{"compound": "Sn6S2SeTe3", "space_group": "Pmmm, #47", "method": "DFT-PBEsol", "DOS within ~0.4 eV of EF [states/eV per atom]": 0.146}
{"compound": "Sn2Pb7Si", "space_group": "Cm, #8", "method": "DFT-PBEsol", "mean atomic volume [Å³ per atom]": 37.0}
{"compound": "elpasolite cesium silver bismuth chloride", "system": "-2.25% biaxial strain in the (001) plane, other dimensions held", "method": "SCAN+rVV10", "hole eff. mass (directional harmonic avg.) [m₀]": 0.400}
{"compound": "ordered Sn0.5Ge0.5S2", "system": "sheet, on the lattice of SnGeSe4", "method": "DFT-r2SCAN", "E_vac − E_CBM [eV]": 5.82}
{"compound": "LiLu2NbO6", "space_group": "P2_1/c, #14", "system": "+1.6% biaxial strain in the (010) plane", "method": "r²SCAN+SOC", "strain-induced change in total energy [meV/atom]": 3.069, "half-trace of the in-plane stress tensor (compression negative) [GPa]": 2.605}
{"compound": "ZrMnGe", "space_group": "P-62m, #189", "system": "spins 120° order", "method": "DFT-PBEsol", "magnetic moment [μB/atom]": 0.00}
{"compound": "IrNiCu2", "space_group": "C2/m, #12", "system": "-2% biaxial strain in the (100) plane", "method": "DFT-PBEsol", "DOS within ~0.2 eV of EF [states/eV per atom]": 0.910, "avg. Fermi velocity vF [10⁵ m/s]": 3.037, "strain-induced change in total energy [meV/atom]": 15.39, "half-trace of the in-plane stress tensor (compression negative) [GPa]": -10.99}
{"compound": "Rh5Al3", "space_group": "Cmmm, #65", "method": "r²SCAN+SOC", "mean atomic volume [Å³ per atom]": 13.5}
{"compound": "Ti3Si", "space_group": "Pm-3n", "system": "on the lattice of V3Si", "method": "PET-OMat-S (machine-learned potential)", "longitudinal wave speed cL in a polycrystal [km s⁻¹]": 8.364, "S-wave velocity of the polycrystalline material [km s⁻¹]": 4.173, "θD from the mean sound velocity [K]": 592.9}
{"compound": "Hf3InN", "space_group": "Pm-3m, #221", "method": "DFT-r2SCAN", "mean atomic volume [Å³ per atom]": 17.6}
{"compound": "Eu2H3I", "space_group": "P-3m1, #164", "method": "SevenNet-l3i5 (machine-learned potential)", "GH [GPa]": 19.35, "E_Hill [GPa]": 49.98, "single-crystal elastic constant C11 [GPa]": 67.75, "single-crystal elastic constant C12 [GPa]": 27.30, "single-crystal elastic constant C13 [GPa]": 22.63, "single-crystal elastic constant C33 [GPa]": 79.15}
{"compound": "hcp iron", "system": "+3% uniaxial strain along [1-100]", "method": "HSEsol", "DOS within ~0.2 eV of EF [states/eV per atom]": 0.807, "avg. Fermi velocity vF [10⁵ m/s]": 5.215, "strain-induced change in total energy [meV/atom]": 15.76, "uniaxial tensile stress (negative in compression) [GPa]": 17.01}
{"compound": "Ge2AlTaO6", "space_group": "R-3, #148", "system": "R-3 order with 0% unlike pairs", "method": "r²SCAN+rVV10", "remark": "doubtful: it includes the strain energy of another functional's geometry", "ΔHf [eV per atom]": -2.24}
{"compound": "C5FeO5", "space_group": "C2/c, #15", "system": "at 8 GPa", "method": "HSE06+D3", "theoretical smallest valence-to-conduction band gap at the same k-point [eV]": 4.688}
{"compound": "Sr2MgO2I2", "space_group": "C2/m", "method": "DFT-PBEsol", "ΔHf [eV per atom]": -2.34}
{"compound": "VFe2Pt2", "space_group": "C2/m, #12", "system": "+2% uniaxial strain along [010]", "method": "DFT-PBEsol", "remark": "doubtful", "DOS within ~0.2 eV of EF [states/eV per atom]": 1.032, "spin polarization around the Fermi energy [%]": -26.76, "maximum local spin moment [μB]": 2.524, "strain-induced change in total energy [meV/atom]": 2.286, "uniaxial tensile stress (negative in compression) [GPa]": 2.695}
{"compound": "CsAgZnSe2", "space_group": "Cmme, #67", "system": "on the lattice of CsAuZnSe2", "method": "r²SCAN+D4", "theoretical smallest valence-to-conduction band gap at the same k-point [eV]": 2.526}
{"compound": "Mg4Zn3O7", "space_group": "R-3m, #166", "system": "at 2 GPa", "method": "DFT-r2SCAN", "hole eff. mass (directional harmonic avg.) [m₀]": 1.248}
{"compound": "Mn2FeCoC4", "space_group": "I-4, #82", "system": "-2.4% uniaxial strain along [001]", "method": "DFT-r2SCAN", "DOS within ~0.2 eV of EF [states/eV per atom]": 0.609, "spin polarization around the Fermi energy [%]": 3.31, "maximum local spin moment [μB]": 1.458}
{"compound": "Fe2PdNi5", "space_group": "Pbam, #55", "system": "+1% biaxial strain in the (001) plane, other dimensions held", "method": "DFT-PBEsol", "mean distance to the closest neighbouring atom [Å]": 2.469, "d_min(Fe–first shell) [Å]": 2.446, "maximum distance from Fe to its first-shell neighbors [Å]": 2.641}
{"compound": "ordered InAs0.5P0.5", "space_group": "Imma, #74", "method": "vdW-DF3-opt2", "DOS within ~0.4 eV of EF [states/eV per atom]": 0.472}
{"compound": "Co5Al4Ge", "space_group": "P4/mmm, #123", "method": "HISS", "theoretical band gap [eV]": 0.00}
{"compound": "chalcopyrite magnesium germanium phosphide", "system": "+3% biaxial strain in the (001) plane, other dimensions held", "measured": "unstrained MgGeP2 (sphalerite, F-43m): band gap 2.0 eV", "method": "WC", "theoretical smallest valence-to-conduction band gap at the same k-point [eV]": 1.309}
{"compound": "In2BiP", "space_group": "P-4m2, #115", "method": "SevenNet-0+D3(BJ) (machine-learned potential)", "remark": "doubtful: it relaxed to a cell whose proportions differ from the given one's by over 8%", "ΔHf [eV per atom]": 0.04}